Sc2RhGeSi (space group C2/m, #12), (010) facet, 8.0 Å thick layer
functional: DFT-PBEsol
density of states within about 0.2 eV of the Fermi level: 0.884 states/eV per atom